Formula; Symmetry; Case; experiment; Theory; Remark; Result
LaBi2FeO6; R3; pressure: 5 GPa; -; PBE0; -; magnetic moment 0.50 μB per atom
GeSi11; C2; -; -; PET-OMAD-S (machine-learned potential); -; formation energy 0.00 eV per atom
Sc2Mg; P63/mmc; -; -; LDA; doubtful: it includes the strain energy of another functional's geometry; formation energy 0.09 eV per atom
TiSnS3Se; P3m1; -; -; r2SCAN+rVV10; doubtful: the gap is so narrow that the bands may be crossed or inverted; theoretical smallest direct gap 0.262 eV
Bi2MnO2F5; P-1; -; -; r2SCAN; -; largest spin moment on one atom 3.740 μB
ReTeMoO9; Amm2; -; -; PBE; -; formation energy -1.38 eV per atom
tungsten ditelluride; -; sheet, +1.5% in-plane biaxial strain; -; HSE06@PBE; doubtful: the step to a band edge, which was taken from another method's bands, may not hold here; ionization energy 4.89 eV
Rb2Hf2O5; P4/mmm; -; -; PBEsol; -; formation energy -2.85 eV per atom
laurite (ruthenium disulfide); -; pressure: 9 GPa; RuS2 (Pa-3) at ambient pressure: band gap 1.4 eV; B3LYP; -; theoretical band gap 2.17 eV
Ge4SeTe3; P4/mmm; -; -; MACE-MPA-0 (machine-learned potential); without LO-TO splitting; highest zone-center phonon 156 cm⁻¹
Bi2Se; I41/amd; +0.5% uniaxial strain along [001]; -; PBEsol; -; "lattice constant a 8.157 Å; lattice constant c 5.650 Å; density 8.780 g/cm³; mean distance to the nearest neighbour 2.941 Å; shortest distance from Bi to its first shell of neighbours 2.941 Å; longest distance from Bi to its first shell of neighbours 3.211 Å"
LaBiFe2O6; R3; under biaxial strain of +1% in the (0001) plane; -; LDA; -; magnetic moment 0.00 μB per atom
SnGe3Si2Sb8; Pm; -; -; PBEsol; -; theoretical band gap 0.00 eV
ZrTi2Si2Ge; Cmmm; pressure: 10 GPa; -; LDA; -; density of states within about 0.2 eV of the Fermi level 0.520 states/eV per atom
KNaSe; P4/nmm; -; -; PET-MAD-S 1.6+D3(BJ) (machine-learned potential); -; "shear modulus (Hill average) 10.95 GPa; Young's modulus (Hill average) 28.18 GPa; elastic constant C11 37.47 GPa; elastic constant C12 14.63 GPa; elastic constant C13 13.24 GPa; elastic constant C33 41.21 GPa"
ordered InP0.75As0.25; Cm; under biaxial strain of +0.5% in the (010) plane; -; PBEsol; -; "longest distance from In to its first shell of neighbours 2.634 Å; strain normal to the (010) plane -0.347 %"
TiNb2Mo5; Cm; under biaxial strain of -1.6% in the (001) plane; -; r2SCAN; -; "lattice constant a 9.419 Å; lattice constant b 4.434 Å; lattice constant c 6.452 Å; density 9.297 g/cm³; mean distance to the nearest neighbour 2.709 Å; shortest distance from Nb to its first shell of neighbours 2.693 Å"
InVP2Cl2; Pm; under biaxial strain of +1% in the (100) plane; -; LDA; -; largest spin moment on one atom 2.107 μB
ordered AlP0.25As0.75; Cm; -; -; PW91; -; lowest optical phonon at the zone centre (negative if imaginary) 78.82 cm⁻¹
CrFeCoSi; F-43m; pressure: 5 GPa; -; LDA; doubtful; volume 10.3 Å³ per atom
MnFe2Ni5; C222; -; -; MEAM (force field); -; lowest optical phonon at the zone centre (negative if imaginary) 126.5 cm⁻¹
ordered Sn0.5Si0.5O2; P21; pressure: 5 GPa; -; HSE06@PBE; -; theoretical band gap 4.13 eV
TaW; R-3m; -; -; PW91; -; volume 17.6 Å³ per atom
ordered SnSe0.25Te0.75; P4/mmm; -; -; PBE; -; theoretical band gap 0.00 eV
AgPb4Se4S4; R3m; -; -; RPBE; -; formation energy -0.07 eV per atom
Na4SrCS; P-6m2; -; -; PBEsol; -; formation energy 0.10 eV per atom
ZrTi2FeNi2; P21/m; under biaxial strain of +2% in the (001) plane; -; PET-OMAD-S (machine-learned potential); -; "energy relative to the unstrained cell 7.025 meV/atom; mean in-plane stress, positive in tension 3.869 GPa"
ScTaV2Re2; Imm2; shear strain of +2.25% between the [001] and [010] directions; -; optB88-vdW; -; "density of states within about 0.2 eV of the Fermi level 0.485 states/eV per atom; energy relative to the unstrained cell 2.104 meV/atom; shear stress 1.840 GPa"
Cu11Ni; P-6m2; -; -; PBE; -; "density 8.815 g/cm³; mean distance to the nearest neighbour 2.555 Å; lattice constant a 2.564 Å; lattice constant c 25.08 Å; mean distance from the Cu site to its 12 nearest neighbours 2.564 Å"
LiPtCd2; Fm-3m; -; -; SCAN; -; volume 16.8 Å³ per atom
WTiO4; I-4m2; -; -; LDA; -; density of states within about 0.2 eV of the Fermi level 0.327 states/eV per atom
Li3SrAlTe4; P-43m; under biaxial strain of -1% in the (001) plane; -; HSEsol; -; theoretical band gap 2.16 eV